Simulation summary

* Al2SbAs [P-4m2], Cd on Al's site, an ordered alloy: HSE06 (remark: not converged with the cell's size; not checked against measurements) PL FWHM (300 K, electron capture, initial charge 0) 0.26 eV
* the gas-phase ligand exchange GaF3 + SiH(CH3)3 → GaHF2 + SiF(CH3)3: ωB97X-D3(BJ) molar reaction entropy ΔrS at T = 298 K and p = 1 bar 6.3 J/(mol K), vibrational zero-point term in ΔrH -2.5 kJ mol⁻¹
* dielectric stack of HfO2 on nitrided SiO2 on the (001) surface of silicon, Hf atom (bonded to 5 O at 1.97 to 2.29 Å and 1 N at 2.25 Å; 2.1 Å into the amorphous HfO2 from the SiO2/HfO2 interface nearest the channel's upper face) in a stack: PBEsol ΔSCF on HSE06 geometries (remark: atoms' shifts narrowly missed their lab check; one small model of the interface; a final state kept from drawing electrons into an empty level; the frozen core made Hf's shifts 21% too large in test molecules) Hf 4f binding energy shift relative to the average inside the amorphous HfO2 -0.47 eV, initial-state Hf 4f core-level shift with respect to the average line position inside the a-HfO2 -0.48 eV, final-state screening component of the Hf 4f XPS shift from the mean line in the bulk-like region of the amorphous HfO2 0.01 eV
* dissociation of Si3H8* into SiH3SiH2* and SiH3* on the Si-terminated NiSi2(111) slab precovered by CH2CHCH2 at 5.2 per nm², simulation cell of 1.15 nm² in the surface plane: harmonic transition-state theory on optB88-vdW//rev-vdW-DF2 (remark: the same calculation in rev-vdW-DF2 missed its lab check on clean surfaces' barriers; the layer has a lower arrangement that the search missed; the surface itself rearranges; the search may have missed a lower arrangement of the layer; no saddle, and the path may rise further) log10 of the reactive sticking coefficient at 300 °C, neglecting site blocking by the layer -21.9
* clean AlN(10-10), N atom (in C2H6N; bonded to 2 C, and to Al of the surface) of reacted ZrCp(NMe2)3 (split into C9H17N2Zr (on Al and N) and C2H6N (on Al)), coverage 0.59 × 10¹⁴ cm⁻²: HSE06 ΔSCF on r2SCAN+rVV10 geometries (remark: not checked against measurements; other products may be lower) shift in N 1s binding energy from N bonded to 2 C and Zr in gas-phase ZrCp(NMe2)3 (mean over 3 atoms) -0.49 eV
* wurtzite GaN [P63mc], complex formed by Li at the Ga position and a Be interstitial defect, charge +1, spin 1/2, about Cs symmetry, nucleus: Ga with 4 N at 1.93 to 1.95 Å, 1.95 Å from the atom with the most spin, mean of 2 alike: HSE06 (remark: the isotropic part lacks core polarization) ⁶⁹Ga isotropic hyperfine coupling -102 MHz, axial hyperfine coupling constant b of ⁶⁹Ga (with A∥ = a + 2b) 1.25 MHz
* gaseous MnCp(CO)2(N2), name: dicarbonyl(cyclopentadienyl)(dinitrogen)manganese: ωB97X-D3(BJ) distance from the Mn centre to the nearest ligand C atom 1.802 Å, largest Mn–C separation between centre and ligand 2.154 Å, centre-to-ligand Mn–N distance 1.892 Å, bond angle ∠(C–Mn–C) 93 deg, C–Mn–Cg angle (Cg = Cp ring centroid) 122 deg, angle subtended at Mn by C and N 94 deg
* zinc-blende GaP [F-43m], N on P's site next to O on P's site, charge -1, C1 symmetry, atom: the defect's O, with 3 Ga as neighbours: r2SCAN (remark: the cell may be too small) Einstein frequency along the stiffest axis (all other atoms fixed) 494 cm-1, single-atom vibrational frequency along the axis of intermediate stiffness with all other atoms frozen 397 cm-1, lowest vibrational wavenumber from the single-atom partial Hessian (all other atoms frozen) 214 cm-1
* MgF2 surface with (110) orientation, reaction Mg(tfac)* + F* → Mg vacancy + MgF(tfac)(g) (tfac = trifluoroacetylacetonate) at a top Mg atom (originally bonded to 5 F), lateral cell area of 1.58 nm²: RPBE//r2SCAN+rVV10 (remark: not checked against measurements) desorption energy (E_des) of the etch product 3.27 eV
* gaseous RuH2(CO)3, name: tricarbonyldihydridoruthenium: binary-encounter-Bethe (BEB) theory on G0W0 levels//ωB97X-D3(BJ) (remark: not checked against measurements) total electron ionization (EI) cross-section maximum 15.7 Å², electron energy E_max at peak ionization cross section 85 eV
* ordered Hf0.5Zr0.5O2 [Pc], complex formed by Al at the Hf position and C at the O position, polar orthorhombic phase, Hf and Zr in alternate (001) planes, charge 0, spin 1/2, on the O site with 2 Hf and 1 Zr at a mean 2.11 Å, about C1 symmetry, nucleus: Zr with 7 O at 2.09 to 2.26 Å, 3.15 Å from the atom with the most spin: r2SCAN on HSE06 geometries e²qQ/h (⁹¹Zr) -36.9 MHz, spin density integrated over the atom's Voronoi cell 0.010 electrons
* SiC [P63mc], Be on Si's site at the Si core of the basal 90° Shockley partial, 4H polytype, Burgers vector 1/3⟨1-100⟩, line along ⟨11-20⟩, glide plane (0001), core structure: glide set, with the double-period reconstruction, one defect per 12.3 Å of line: r2SCAN (remark: not checked against measurements) (+1/0) transition level above the bulk valence band maximum for the defect at the dislocation core 0.56 eV, (0/-1) transition level above the bulk valence band maximum for the defect at the dislocation core 1.84 eV, (-1/-2) transition level above the bulk valence band maximum for the defect at the dislocation core 2.34 eV, 0/-1 charge-state transition energy in the bulk crystal, away from the dislocation, referenced to the bulk valence band edge 0.14 eV, -1/-2 charge-state transition energy in the bulk crystal, away from the dislocation, referenced to the bulk valence band edge 0.81 eV
* reaction Ru(Me-amd)2(CO)2* → Ru(Me-amd)2(CO)* + CO* on Ru(10-15) precovered with 5.9 CO per nm², 1.69 nm² cell, Me-amd: N,N'-dimethylacetamidinate: rev-vdW-DF2 (remark: this method missed its lab check on clean surfaces' barriers; the saddle has no imaginary mode on a rigid slab) Ea from the adsorbed reactant 0.50 eV, change in apparent activation energy relative to the clean surface, both measured from the gas phase 0.53 eV
* alpha-Al2O3 [R-3c], complex formed by C at the O position and C at the O position, charge 0, C1 symmetry, local vibrational mode: the only one, mainly a stretch of C-C: PBEsol at r2SCAN's lattice (remark: its lab check passed, but had no case like this) harmonic frequency ω 1203 cm-1
* C-type Sc2O3, complex formed by Mg at the Sc position and the O vacancy, charge -1, on the Sc site with 6 O at 2.12 Å, atom: Mg with 5 O at 2.08 to 2.13 Å, part of the defect: r2SCAN ΔSCF (remark: such values missed their lab check, which had only other elements; the frozen core may make Mg's shifts 10 to 20% too large) ΔEB(Mg 2p) relative to Mg_Sc (q = -1) -0.35 eV, Mg 2p BE shift due to initial-state effects, relative to the Mg-on-Sc defect at q = -1 0.04 eV, Mg 2p XPS shift due to final-state effects (referenced to magnesium substituting for scandium in the -1 charge state) -0.39 eV
* reaction Ni(EtCp)2* → Ni(EtCp)* + (EtCp)* on Al/Ni-terminated NiAl(110) precovered with 21.9 Ni per nm², simulation cell of 1.64 nm² in the surface plane: harmonic transition-state theory on RPBE//rev-vdW-DF2 (remark: the program warned about an electronic state; may include the slab's own magnetism; the path may rise further; only an estimate, as no saddle converged; may be too fast, as any rise to the separated fragments isn't counted) base-10 logarithm of the forward reaction rate constant in s⁻¹ at 200 °C -2.2, base-10 logarithm of the forward reaction rate constant in s⁻¹ at 300 °C 0.4, base-10 logarithm of the forward reaction rate constant in s⁻¹ at 400 °C 2.2
* amorphous oxide with a metal composition of In:Ga:Zn = 2:1:2, Zn atom (bonded to 4 O; 2.87 Å from the defect) at interstitial H (charge +1; as a hydroxyl; nearest metals Zn at 2.4 Å, In at 2.7 Å, In at 2.7 Å, In at 2.8 Å and Zn at 2.9 Å): HSE06 on r2SCAN geometries (remark: such values missed their lab check; a learned potential made the glass) C_Q (e²qQ/h) of ⁶⁷Zn -27.4 MHz
* monoclinic HfO2 [P21/c], complex formed by C at the O position and S at the O position, charge -1, spin 1/2, on the O site with 4 Hf at a mean 2.20 Å and the O site with 3 Hf at a mean 2.08 Å, about C1 symmetry, nucleus: Hf with 6 O at 2.09 to 2.21 Å and 1 S at 2.42 Å, 4.55 Å from the atom with the most spin: HSE06 (remark: this charge is never the stable one; the isotropic part lacks core polarization) ¹⁷⁷Hf HFC principal value Aii (lowest in magnitude) 65.7 MHz, intermediate-magnitude principal value of the ¹⁷⁷Hf hyperfine tensor 67.3 MHz, largest-magnitude principal value of the ¹⁷⁷Hf hyperfine tensor 82.7 MHz
* the reactant complex of the gas-phase ligand exchange RhH2Cl + SiH4 → RhH3 + SiH3Cl, singlet: r2SCAN-D4//ωB97X-D3(BJ) (remark: not checked against measurements) H_rel (298 K, separated reactants as zero) -160.2 kJ mol⁻¹
* bare rutile GeO2(110), etch step Br2(g) → Br (on 1 Ge) + Br (on 1 O) (Br2 breaking its Br-Br bond), 1.07 nm² cell: r2SCAN+rVV10 (remark: may be too low, as electrons may enter the slab's coarsely sampled conduction band; sensitive to the slab's thickness; charges from the smooth valence density) overall Bader (AIM) charge on the atoms of gas-phase origin at the TS geometry -0.06 e
* gaseous SnHCl2, name: dichlorohydridotin: binary-encounter-Bethe (BEB) theory on G0W0 levels//ωB97X-D3(BJ) (remark: not checked against measurements) 10 eV total electron ionisation (EI) cross-section 0.0595 Å², 12 eV total electron ionisation (EI) cross-section 0.339 Å², 15 eV total electron ionisation (EI) cross-section 2.13 Å², 20 eV total electron ionisation (EI) cross-section 5.13 Å², 30 eV total electron ionisation (EI) cross-section 8.81 Å², 50 eV total electron ionisation (EI) cross-section 11.3 Å²
* a single Cl adatom on Zn(0001): r2SCAN+rVV10 shortest distance to an Zn atom at the most stable adsorption site 2.43 Å, vertical distance above the outermost atom of the clean surface, at the minimum-energy site 2.51 Å, Bader charge at the most stable site -0.64 e, adatom local spin magnetic moment, magnitude, by Hirshfeld analysis at the energetically most favorable site 0.00 μ_B
* a-SiO2 terminated by OH at an areal density of 4.1 nm⁻², band of the Si-O stretch of OH bonded to Si (mixed with the motion of the slab's own bonds; 4 modes per cell) at the reacting site before the step O-H* + SiMe3(OMe) → O-SiMe2(OMe)* + CH4, lateral cell size 1.5 nm²: PBEsol (remark: one small patch, and a learned potential made the glass) mean bond distance of the stretching bonds 1.627 Å
* ZrSSe-on-SnSe2 heterobilayer at a fractional upper-layer shift of 1/6 of the long unit-cell diagonal from the AbC CbA registry, ZrSSe ordered Se-Zr-S bottom to top, sites lettered from the bottom, anions upper-case, strained to a shared lattice, AbC AcB at 1/3: r2SCAN+rVV10 (remark: not checked against measurements) total energy relative to the AbC AcB stacking 38.98 meV per unit cell, vertical distance between the nearest atomic planes of adjacent layers 3.503 Å, ΔV (top vacuum − bottom vacuum) 31.5 mV